Calculated properties

crystal	symmetry	method	energy of mixing from Pb4STe3 and Pb4SeTe3 in the C2/m structure [meV/atom]
Pb8SeSTe6	P-1	GGA-PBEsol	0.630